Computed values

With DFT (r2SCAN), we obtain for niobium digermanide/silicon(001) an interface energy of 1.09 J/m².